First-principles data

* rutile-type MnF2, transition: Néel: r2SCAN+U fit to orders, mean field Néel temperature in the mean-field approximation from a fit to the energies of magnetic configurations 77 K
* orthorhombic TcCr3O8 in Cmmm: r2SCAN meta-GGA magnetization M 0.75 μB/atom
* cubic BiAcRa2O6 in Fm-3m: r2SCANh calculated band gap 3.49 eV
* monoclinic Ti2CaNa2O5 in C2/m: r2SCAN meta-GGA mass density 3.86 g/cc, energy relative to the most stable decomposition products 36 meV atom⁻¹, cohesive energy of the solid 5.55 eV atom⁻¹
* orthorhombic Be4Si2O9H2 in Imm2: r2SCAN meta-GGA optical dielectric constant calculated with r2SCAN 2.40
* hexagonal Ir4YbB in P6/mmm: r2SCAN meta-GGA formation energy from the elements -0.43 eV atom⁻¹
* trigonal WVNaCl6 in P312: r2SCAN+U formation energy from the elements -1.41 eV atom⁻¹
* orthorhombic GaInBa2O5 in Imma: r2SCAN meta-GGA formation energy from the elements -2.47 eV atom⁻¹
* LiMnFeF6 in R3: r2SCAN+U formation energy from the elements -2.87 eV atom⁻¹
* MnFeO4 in Cmmm: r2SCAN+U formation energy from the elements -1.52 eV atom⁻¹
* monoclinic Fe2Li3O5 in Cc: r2SCAN+U mass density 3.49 g/cc, energy relative to the most stable decomposition products 21 meV atom⁻¹
* trigonal EuGe2 in P-3m1: r2SCAN meta-GGA formation energy from the elements -0.61 eV atom⁻¹